ZnInGaO4 in R3m, rhombohedral, Sb at the In position, ordered model, q = +2, n_def = 1×10²⁰ cm⁻³, T = 300 K, BTE-RTA without phonon-carrier scattering
functional: HSE06 (partly with r2SCAN force constants) + T-matrix and Boltzmann transport
remark: the same calculation in r2SCAN missed its lab check on dopants that give free carriers; the defect's scattering is probably a little low; the real, disordered material conducts heat much less well
phonon mean free path at 50% cumulative thermal conductivity: 170 nm

pristine copper (111) substrate, Cl atom (bonded to 3 Cu of the surface; one of 2 alike) of the adsorbed product of the step SiH2Cl* → SiH2* + Cl* (earlier: SiH2Cl2 dissociates at its bond to Cl), 1.14 nm⁻² coverage
functional: r2SCAN on r2SCAN+rVV10 geometries
remark: the product may have lower forms
Bader effective charge of chlorine in the ground state: -0.55 e
QTAIM charge of Cl in the presence of the core hole, including the hole's charge: -0.03 e
ΔN_Bader of the adsorbate (core-hole state minus ground state, overestimates charge transfer): 0.58
range of initial-state Cl 2p3/2 core-level shifts among like atoms (max − min): 0.06 eV

SiO2 on Si(001), Si atom (bonded to 3 Si at 2.28 to 2.33 Å; 2.7 Å from the defect's centre; 2.2 Å into the Si from the interface) at C on Si's site with added H (charge -1; 3.8 Å into the Si from the interface) in a stack
functional: r2SCAN ΔSCF on HSE06 geometries
remark: atoms' shifts narrowly missed their lab check; one small model of the interface; the frozen core made Si's shifts 12% too large in test molecules
Si 2p core-level shift relative to the same atom in the defect-free structure: -1.64 eV

Si dangling bond (back-bonded to two Ge and one O) near the HfO2/SiO2/Si0.75Ge0.25(001) interface with Si0.75Ge0.25 strained to Si, 0.4 Å into the Si0.75Ge0.25 from interface 4, the lower (001) face of Si0.75Ge0.25 against SiO2, total charge 0, reaction: Si• + HF → Si-F + H
functional: DFT-r2SCAN
remark: one path at one site in one model; the released atom ends up bonded, not free; an end point may not be fully relaxed; more than one step, with one saddle converged; not checked against measurements
energy of the transition state with respect to the neutral dangling bond plus free HF: 0.65 eV

interface-adjacent H interstitial in the HfO2/GaAs(110) heterostructure, 1.7 Å into the amorphous HfO2 from interface 2, the lower (110) face of GaAs against HfO2, bonded to 1 O at charge +1, bonded to 1 Ga + 1 Hf at charge -1
functional: DFT-HSE06
remark: one site in one model; shallow levels aren't counted; its depth differs with its charge
preferred charge state in the p-type limit (Fermi level at the GaAs VBM): 1 e
q (EF at GaAs CBM): -1 e

chlorinated monoclinic HfO2(-111), with 9.2 Cl per nm², ligand transfer Cl* + HI → I* + HCl, which hands I to a top Hf atom (originally bonded to 4 O and 3 Cl), 1.31 nm² cell
functional: HSE06-D3(BJ)//r2SCAN+rVV10
remark: r2SCAN+rVV10 missed its lab check on barriers; a lower path may exist; includes the strain of a crowded layer; the saddle may be that of another motion
forward activation barrier starting from the adsorbed reactant: 1.49 eV
energy of the TS referenced to the separated reactants: 1.11 eV

hydrogenated amorphous silicon carbonitride (SiCN:H) with 39% H (modelled as Si36N22C28H54), one CO2 molecule, at one cell's bottleneck, in a ring of 14 Si, 8 C and 6 N atoms, centred 1.98 Å from the nearest atom of the undisturbed glass, closest contact O to H 2.27 Å
functional: rev-vdW-DF2 on r2SCAN+rVV10 geometries
remark: not checked against measurements; the glass is a bond-switching model; for the intact gas, which may also react with the glass
Ea for permeation (highest transition state on the easiest route through the glass vs. the free gas): 0.32 eV
overall diffusion barrier along the optimal minimum-energy path (MEP) through the glass, referenced to the lowest-energy site: 0.74 eV

rutile (TiO2), Ru at the Ti position, charge +1, spin 3/2, about D2h symmetry, nucleus: O with 3 Ti at 1.94 to 1.99 Å, 4.57 Å from the atom with the most spin, mean of 8 alike
functional: DD-PBE0 on HSE06 geometries
isotropic part of the ¹⁷O hyperfine tensor: -0.11 MHz
electron–nuclear dipolar coupling constant T for ¹⁷O (A∥ = A_iso + 2T): -0.28 MHz
local spin population from Voronoi analysis: 0.004 electrons

reaction Hf(MeCp)2(CH3)* → Hf(MeCp)(CH3)* + (MeCp)* on Hf/N-terminated HfN(100)
functional: r2SCAN+rVV10//rev-vdW-DF2
remark: this method puts whole depositions too far uphill
ΔrE for separately adsorbed species: -0.73 eV

aqueous-phase Si–N bond breaking by H3PO4 in silicon nitride modeled by the Si(OH)3-NH2 cluster, no explicit water beyond the model, etchant concentration 1 mol·L⁻¹, associative mechanism
functional: DLPNO-CCSD(T)/CBS//B3LYP-D4 plus ωB97M-V/SMD solvation
remark: this method missed its lab check; ωB97M-V's Si-N barriers are far below those from measured etch rates
largest free energy barrier at 25 °C measured from the reactants or any preceding minimum: 22.6 kJ mol⁻¹
log10 of the reaction rate per bond in 1/s from the Eyring equation at 25 °C with 1 M etchant: 8.8

near-interface carbon interstitial in Al2O3/4H-SiC(0001), interface 1, 4H-SiC (0001) (Si face)/amorphous Al2O3, d = 1.1 Å into the Al2O3, in the +2 charge state bonded to 1 Al + 2 O, in the -2 charge state to 3 Al + 1 O
functional: HISS
remark: one site in one model; includes a wider rearrangement of the stack; the defect moves or rebonds away from this site; not converged with the cell's size; its depth differs with its charge; the same calculation in HSE06 missed its lab check
ε(0/-2) − E_VBM, 4H-SiC: 2.48 eV

rutile TiO2 codoped with 4 Zn_Ti and 8 Ta_Ti per 12 f.u., lowest-energy arrangement among those sampled, no residual stress, space group P42/mnm, a ≤ b on the ideal rutile lattice, single domain, 0 K, constant-strain conditions
functional: DFT-PBEsol
remark: the same calculation in r2SCAN+rVV10 missed its lab check; undoped rutile TiO2 comes out much too soft
εr along b between E = −1 and +1 MV/cm: 39.4
induced polarization ΔP along b at E = 1 MV/cm: 3.40 μC cm⁻²
Wst (1 MV/cm, E ∥ b): 1.71 J/cm³

Ru(acetylacetonato)3 on (10-15)-oriented Ru with predeposited O at an areal density of 5.9 atoms/nm², 1.69 nm² cell, acac: acetylacetonate
functional: r2SCAN+rVV10//rev-vdW-DF2
remark: the same calculation in rev-vdW-DF2 missed its lab check on clean surfaces; the layer rearranges into a higher form than its reference, and a lower one may exist; the search may have missed a lower arrangement of the layer
Ead (negative = bound): -3.93 eV
change in adsorbate binding energy from the clean surface (positive = weakened, negative = strengthened): 2.50 eV

lone Mg adatom at a square-microfaceted A step on Ir(111)
functional: r2SCAN+rVV10
nearest-neighbor Ir distance at the step foot: 2.69 Å
Bader atomic charge at the step foot: 1.53 e
unsigned Hirshfeld atomic spin moment at the foot of the step: 0.00 μ_B

monoclinic ZrO2 in P2_1/c, monoclinic, La at the Zr position adjacent to H in an interstitial position, lowest-energy configuration for each charge state
functional: DFT-HSE06
remark: not checked against measurements
relaxation volume of the defect with charge 0: 16.7 Å³
rate of change of formation energy with (001) in-plane biaxial tensile strain at charge 0: -271 meV/%
strain coefficient of the formation energy for uniaxial stress along [100], tension positive, charge state q = 0: -114 meV/%

GaN(10-10) with OH and H coadsorbed one per site on all first-layer Ga and N atoms respectively, band of the torsion of OH bonded to Ga (5 modes per cell), slab model with a cell area of 1.0 nm²
functional: r2SCAN+rVV10
remark: not checked against measurements
infrared intensity per cell for polarization perpendicular to the surface: 4.5 km/mol